Within r2SCAN+D3(BJ), AuN2Se (P-1) is found to have an atomic volume of 22.8 Å³/atom.